Computed values

PBE run on cubic lead fluoride, +2.4% biaxial strain in the (001) plane finished: mass per unit volume = 7.379 g/cm3, ⟨d_NN⟩ = 2.618 angstrom, minimum first-shell distance around Pb = 2.618 angstrom, longest Pb bond length in the first coordination shell = 2.618 angstrom, relative change in the (001) interplanar spacing = -2.186 %; vs experiment: unstrained PbF2 (fluorite, Fm-3m): density 7.79 g/cm³ (single crystal, 300 K, X-ray density)
PBEsol run on ordered In0.5Sc0.5N (P4/mmm) finished: computed lowest direct bandgap = 0.880 eV